{"compound": "ZrO2:Si (Pca2₁, Si on 3.12% of cation sites)", "system": "stress-free, single Zr31SiO64 special quasirandom structure, lowest-barrier path found without constraints for polarization reversal in 32 formula units", "method": "r2SCAN+rVV10", "remark": "not checked against measurements; the path passes a structure below both polar states", "energy barrier to polarisation reversal, ΔE_b [meV per formula unit]": 2.5}
{"compound": "wz-Al0.67Sc0.33N with a cation-site B concentration of 8.33%", "system": "(0001) thin film, -2% epitaxial strain, one Al28Sc16B4N48 SQS supercell, lowest unconstrained path found for ferroelectric switching of 48 f.u.", "method": "DFT (LDA)", "remark": "not checked against measurements", "energy barrier to polarisation reversal, ΔE_b [meV per formula unit]": 46.6}
{"compound": "HfO2:Ce (Pca2₁, Ce on 6.25% of cation sites)", "system": "(111) film with ε_xx = ε_yy = -1% in the film plane, one Hf30Ce2O64 SQS supercell, all polar units switched together via the tetragonal phase", "method": "r2SCAN+rVV10", "remark": "not checked against measurements", "energy barrier to polarisation reversal, ΔE_b [meV per formula unit]": 74.4, "ΔE between final and initial polarization states, E_final − E_initial, with dopants kept on their original sites [meV per formula unit]": 6.1, "P_s = ΔP/2 along the c axis [μC/cm2]": 53.7, "out-of-plane spontaneous polarization [μC/cm2]": 31.7}
{"compound": "Zn-Ti co-doped wurtzite GaN with 25% Zn and 25% Ti on the cation sites", "system": "fully relaxed, one Ga24Zn12Ti12N48 SQS, uniform switching through the layered hexagonal (P6_3/mmc) structure", "method": "DFT (PBEsol)", "remark": "not checked against measurements", "energy barrier to polarisation reversal, ΔE_b [meV per formula unit]": 211.7, "ΔE between final and initial polarization states, E_final − E_initial, with dopants kept on their original sites [meV per formula unit]": 8.8, "P_s = ΔP/2 along the c axis [μC/cm2]": 127.5}
{"compound": "ZrO2:Ge (Pca2₁, Ge on 6.25% of cation sites)", "system": "(001) film with ε_xx = ε_yy = -3% in the film plane, one Zr30Ge2O64 SQS supercell, all polar units switched together via the tetragonal phase", "method": "r2SCAN+rVV10", "remark": "not checked against measurements", "energy barrier to polarisation reversal, ΔE_b [meV per formula unit]": 45.1, "ΔE between final and initial polarization states, E_final − E_initial, with dopants kept on their original sites [meV per formula unit]": 8.9, "P_s = ΔP/2 along the c axis [μC/cm2]": 56.4}
{"compound": "wz-GaN with a cation-site La concentration of 16.7%", "system": "stress-free, single Ga40La8N48 special quasirandom structure, lowest-barrier path found without constraints for polarization reversal in 48 formula units", "method": "DFT (LDA)", "remark": "not checked against measurements", "energy barrier to polarisation reversal, ΔE_b [meV per formula unit]": 68.1}
{"compound": "Mg-doped polar orthorhombic ZrO2 (Pca2₁) with Mg on 3.12% of cation sites and charge-compensating vacancies on 1.56% of O sites", "system": "(111) thin film, -2% epitaxial strain, one Zr31MgO63 SQS supercell, lowest unconstrained path found for ferroelectric switching of 32 f.u.", "method": "DFT (LDA)", "remark": "not checked against measurements; its saddle is one of uniform reversal", "energy barrier to polarisation reversal, ΔE_b [meV per formula unit]": 14.4}
{"compound": "polar orthorhombic (Pca21) ZrO2 with Ba on 3.12% of the cation sites and compensating vacancies on 1.56% of the O sites", "system": "(001) film at +3% biaxial strain, one quasi-random Zr31BaO63 cell, uniform polarization reversal with oxygen crossing the cation planes, through Pbcm", "method": "DFT (LDA)", "remark": "not checked against measurements", "energy barrier to polarisation reversal, ΔE_b [meV per formula unit]": 125.4, "ΔE between final and initial polarization states, E_final − E_initial, with dopants kept on their original sites [meV per formula unit]": -0.1, "P_s = ΔP/2 along the c axis [μC/cm2]": 67.3}
{"compound": "La,Nb-codoped polar orthorhombic ZrO2 (Pca2₁) with 6.25% La and 6.25% Nb on the cation sites", "system": "stress-free, single Zr28La2Nb2O64 special quasirandom structure, collective polarization reversal through the Pbcm intermediate with oxygen crossing the cation planes", "method": "DFT (PBEsol)", "remark": "not checked against measurements", "energy barrier to polarisation reversal, ΔE_b [meV per formula unit]": 119.3, "ΔE between final and initial polarization states, E_final − E_initial, with dopants kept on their original sites [meV per formula unit]": 1.4, "P_s = ΔP/2 along the c axis [μC/cm2]": 67.3}
{"compound": "wurtzite GaN with Sc on 16.7% of the cation sites", "system": "stress-free, one quasi-random Ga40Sc8N48 cell, uniform polarization reversal through the layered hexagonal structure", "method": "DFT (PBEsol)", "remark": "not checked against measurements", "energy barrier to polarisation reversal, ΔE_b [meV per formula unit]": 315.3, "ΔE between final and initial polarization states, E_final − E_initial, with dopants kept on their original sites [meV per formula unit]": 0.2}
{"compound": "polar orthorhombic (Pca21) ZrO2 with Be on 6.25% of the cation sites and compensating vacancies on 3.12% of the O sites", "system": "stress-free, one quasi-random Zr30Be2O62 cell, lowest unconstrained path found for polarization reversal in 32 formula units", "method": "HSE06 on r2SCAN+rVV10 geometries", "remark": "not checked against measurements", "energy barrier to polarisation reversal, ΔE_b [meV per formula unit]": 46.1}
{"compound": "polar orthorhombic (Pca21) ZrO2 with Y on 6.25% of the cation sites and compensating vacancies on 1.56% of the O sites", "system": "(111) film at -3% biaxial strain, one quasi-random Zr30Y2O63 cell, uniform polarization reversal through the tetragonal structure", "method": "r2SCAN+rVV10", "remark": "not checked against measurements; the path passes a structure below both polar states", "energy barrier to polarisation reversal, ΔE_b [meV per formula unit]": 19.0}
{"compound": "polar orthorhombic (Pca21) Hf0.5Zr0.5O2 with Y on 12.5% of the cation sites and Ta on 12.5% of the cation sites", "system": "stress-free, one quasi-random Hf12Zr12Y4Ta4O64 cell, uniform polarization reversal with the polar and spacer layers swapping roles", "method": "r2SCAN+rVV10", "remark": "not checked against measurements; another path to the same state is lower", "energy barrier to polarisation reversal, ΔE_b [meV per formula unit]": 72.2}
{"compound": "Sc-doped polar orthorhombic HfO2 (Pca2₁) with Sc on 12.5% of cation sites and charge-compensating vacancies on 3.12% of O sites", "system": "zero external stress, single Hf28Sc4O62 SQS cell, concerted ferroelectric switching via tetragonal geometry", "method": "HSE06 on r2SCAN+rVV10 geometries", "remark": "not checked against measurements", "energy barrier to polarisation reversal, ΔE_b [meV per formula unit]": 56.9}
{"compound": "Zn-Si co-doped wurtzite AlN with 8.33% Zn and 8.33% Si on the cation sites", "system": "(0001) thin film, -1% epitaxial strain, one Al40Zn4Si4N48 SQS supercell, lowest unconstrained path found for ferroelectric switching of 48 f.u.", "method": "r2SCAN+rVV10", "remark": "not checked against measurements", "energy barrier to polarisation reversal, ΔE_b [meV per formula unit]": 94.2}
{"compound": "Al-doped polar orthorhombic ZrO2 (Pca2₁) with Al on 6.25% of cation sites and charge-compensating vacancies on 1.56% of O sites", "system": "(001) thin film, +1% epitaxial strain, one Zr30Al2O63 SQS supercell, lowest unconstrained path found for ferroelectric switching of 32 f.u.", "method": "HSE06 on r2SCAN+rVV10 geometries", "remark": "not checked against measurements; the path passes a structure below both polar states", "energy barrier to polarisation reversal, ΔE_b [meV per formula unit]": 10.1}
{"compound": "charge-compensated Ga/Sc co-doped polar orthorhombic Hf0.5Zr0.5O2 (Pca2_1) with Ga on 6.25% and Sc on 6.25% of cation sites and vacancies on 3.12% of O sites", "system": "unstressed, a single quasi-random Hf14Zr14Ga2Sc2O62 supercell, uniform P reversal in which polar and spacer layers trade places", "method": "r2SCAN+rVV10", "remark": "not checked against measurements; a more distorted form of the stress-free polar phase is lower", "energy barrier to polarisation reversal, ΔE_b [meV per formula unit]": 54.2, "ΔE between final and initial polarization states, E_final − E_initial, with dopants kept on their original sites [meV per formula unit]": 39.5, "P_s = ΔP/2 along the c axis [μC/cm2]": 42.7}
{"compound": "charge-compensated La/Gd co-doped polar orthorhombic ZrO2 (Pca2_1) with La on 3.12% and Gd on 3.12% of cation sites and vacancies on 1.56% of O sites", "system": "zero external stress, single Zr30LaGdO63 SQS cell, concerted ferroelectric switching via tetragonal geometry", "method": "DFT (r2SCAN)", "remark": "not checked against measurements", "energy barrier to polarisation reversal, ΔE_b [meV per formula unit]": 35.9, "ΔE between final and initial polarization states, E_final − E_initial, with dopants kept on their original sites [meV per formula unit]": 25.9, "P_s = ΔP/2 along the c axis [μC/cm2]": 45.4}
{"compound": "Hf0.5Zr0.5O2:Ce (Pca2₁, Ce on 6.25% of cation sites)", "system": "(001) film, -3% biaxial strain, Hf15Zr15Ce2O64 SQS cell, homogeneous polarization switching via Pbcm with O crossing the cation planes", "method": "r2SCAN+rVV10", "remark": "not checked against measurements", "energy barrier to polarisation reversal, ΔE_b [meV per formula unit]": 105.4, "ΔE between final and initial polarization states, E_final − E_initial, with dopants kept on their original sites [meV per formula unit]": -0.5, "P_s = ΔP/2 along the c axis [μC/cm2]": 67.0}
{"compound": "polar orthorhombic (Pca21) Hf0.5Zr0.5O2 with Y on 6.25% of the cation sites and compensating vacancies on 1.56% of the O sites", "system": "(111) film at -2% biaxial strain, one quasi-random Hf15Zr15Y2O63 cell, lowest unconstrained path found for polarization reversal in 32 formula units", "method": "DFT (LDA)", "remark": "not checked against measurements", "energy barrier to polarisation reversal, ΔE_b [meV per formula unit]": 33.2}
{"compound": "polar orthorhombic (Pca21) ZrO2 with Gd on 6.25% of the cation sites and compensating vacancies on 1.56% of the O sites", "system": "(111) film at 0% biaxial strain, one quasi-random Zr30Gd2O63 cell, uniform polarization reversal with oxygen crossing the cation planes, through Pbcm", "method": "DFT (PBEsol)", "remark": "not checked against measurements", "energy barrier to polarisation reversal, ΔE_b [meV per formula unit]": 149.7, "ΔE between final and initial polarization states, E_final − E_initial, with dopants kept on their original sites [meV per formula unit]": 14.6, "P_s = ΔP/2 along the c axis [μC/cm2]": 67.2}
{"compound": "polar orthorhombic (Pca21) HfO2 with Ba on 3.12% of the cation sites and compensating vacancies on 1.56% of the O sites", "system": "stress-free, one quasi-random Hf31BaO63 cell, uniform polarization reversal through the tetragonal structure", "method": "DFT (PBEsol)", "remark": "not checked against measurements", "energy barrier to polarisation reversal, ΔE_b [meV per formula unit]": 77.4, "ΔE between final and initial polarization states, E_final − E_initial, with dopants kept on their original sites [meV per formula unit]": 46.2, "P_s = ΔP/2 along the c axis [μC/cm2]": 49.0}
{"compound": "wurtzite GaN with compensating vacancies on 4.17% of the cation sites and compensating vacancies on 4.17% of the N sites", "system": "stress-free, Ga46N46 cell, uniform polarization reversal through the layered hexagonal structure", "method": "DFT (PBEsol)", "remark": "not checked against measurements", "energy barrier to polarisation reversal, ΔE_b [meV per formula unit]": 352.5, "ΔE between final and initial polarization states, E_final − E_initial, with dopants kept on their original sites [meV per formula unit]": 0.1}
{"compound": "ZrO2:Ce (Pca2₁, Ce on 6.25% of cation sites)", "system": "(001) film, -2% biaxial strain, Zr30Ce2O64 SQS cell, homogeneous polarization switching via Pbcm with O crossing the cation planes", "method": "DFT (PBEsol)", "remark": "not checked against measurements", "energy barrier to polarisation reversal, ΔE_b [meV per formula unit]": 115.1, "ΔE between final and initial polarization states, E_final − E_initial, with dopants kept on their original sites [meV per formula unit]": -0.2, "P_s = ΔP/2 along the c axis [μC/cm2]": 67.3}